Computed values

compound	symmetry	system	functional	remark	result	experimental value
orthorhombic ordered Ta1.5Nb1.5Sb	Pmm2, #25	-	DFT (PBE)	-	calculated band gap 0.00 eV	-
triclinic SrCo3O4	P1, #1	-	DFT (r2SCAN)	-	net moment 0.00 μB/atom	-
trigonal LiBaGaF6	P-31c, #163	+1% uniaxial strain along [0001]	DFT (PBE)	-	volume 15.3 Å³/atom	-
monoclinic Mg2CdGe3O6	Cm, #8	at 6 GPa	DFT (PBEsol)	-	volume 12.3 Å³/atom	-
rhombohedral NaBiZr2O6	R3, #146	-	hybrid DFT (HSE06)	-	calculated smallest direct gap 4.465 eV	-
GeSiS4	I-4	+2% biaxial strain in the (001) plane	DFT (PBEsol)	-	mean electron mass 0.92 m_e	-
W4S3Se5	P3m1	-1.5% biaxial strain in the (0001) plane	PBE+D3(BJ)	-	energy relative to the unstrained cell 7.410 meV/atom; mean in-plane stress, positive in tension -4.128 GPa	-
cubic Au2NiAg	F-43m, #216	-	DFT (r2SCAN)	doubtful: the cell is unstable against strain in DFT	elastic constant C11 129.2 GPa; elastic constant C12 158.0 GPa; elastic constant C44 59.71 GPa	-
CuPt-ordered In0.5Ga0.5As	-	-	hybrid DFT (HSE06)	-	calculated smallest direct gap 0.510 eV	In0.5Ga0.5As (alloy, F-43m): band gap = 0.72 eV (polycrystal, 300 K, direct, n = 5e16 to 2.5e18 cm-3, photoconductivity)
AuNiZn2	Fm-3m	-	DFT (r2SCAN)	doubtful: it includes the strain energy of another functional's geometry	energy of formation -0.16 eV/atom	-
ReSTe	-	freestanding sheet	DFT (PBE)	-	mean distance to the nearest neighbour 2.516 Å; height between the outermost atoms 3.526 Å; lattice constant a 3.261 Å; mean distance from the Re site to its 6 nearest neighbours 2.590 Å	-
LaPt2GeSi	Pmm2	+1.5% biaxial strain in the (100) plane	PET-OMat-S (machine-learned potential)	-	volume 19.4 Å³/atom	-